Computed values

[a learned potential, on slabs that it relaxed and DFT didn't] trigonal Li2Mn3F12 [P312]: weighted surface energy ⟨γ⟩ from the Wulff construction (slabs optimised with an ML potential, not with DFT) = 0.59 J/m2, area fraction of the dominant facet family in the Wulff shape (MLIP-relaxed slabs, no DFT relaxation) = 35 %, Wulff shape flatness (MLIP-relaxed slabs, no DFT relaxation) = 1.46, elongation of the Wulff construction from slabs optimized with a machine learning interatomic potential but not with DFT = 1, Wulff shape sphericity (MLIP-relaxed slabs, no DFT relaxation) = 0.94